Computed values

crystal & symmetry & system & method & E$_{vac}$ − E$_F$ [eV] \\
\hline
FeSn$_2$ & I4/mcm & (112)-oriented surface & r2SCAN & 4.2 \\